* (Zn, Ti) co-doped layered hexagonal GaN with 4.17% Zn and 4.17% Ti on the cation sites, layers held flat, zero external stress, random alloy modelled by one Ga$_{44}$Zn$_{2}$Ti$_{2}$N$_{48}$ SQS: HSE06 on r²SCAN+rVV10 geometries (remark: this method missed its lab check) calculated band gap E$_{g}$ (counting any defect levels) 2.78 eV